DFT results

ordered W0.25Mo0.75 [P4/mmm], (100)-oriented surface, top layer half a layer of Mo, then WMo / r2SCAN / surface energy per unit area 3.7 J/m²
X1-La2SiO5, (100)-oriented surface, top layer O, then La / r2SCAN / surface energy per unit area 0.9 J/m²